Computed values

[PBEsol] CoCu [R-3m], (11-20) surface, 8.6 Å film: net spin moment = 0.81 μB per atom
[HSEsol] Cd2SeTe [P3m1], (11-20) surface, 4.5 Å film: E_vac − E_CBM = 3.38 eV